DFT results

Compound  Space group  Case  Theory  Result
Pt2Ge3  Pnma, #62  temperature: 1200  PET-MAD corrected by r²SCAN  CTE anisotropy Δα (max − min over a, b and c) between 300 K and 1200 K, from MD using a DFT-corrected force field 9.0 ×10⁻⁶ K⁻¹
Y4BeBr5  C2/m  -  r²SCAN+rVV10  elongation of the Wulff shape 2.32; equilibrium crystal shape (ECS) flatness 1.273; Wulff area ratio A_{hkl}/A_total for the dominant form 45 %; area-averaged γ of the equilibrium crystal shape (ECS) 0.38 J/m²; E_f of a 5 nm nanoparticle -1.385 eV/atom; sphericity Ψ of the equilibrium particle shape 0.77
NaNdFeWO6  P21  -  DFT-HSE06  average volume per atom 12.1 Å3/atom
Cu3TaSe2S2(010) slab  Cmm2, #35  -  DFT-r2SCAN  surface energy 0.64 J/m²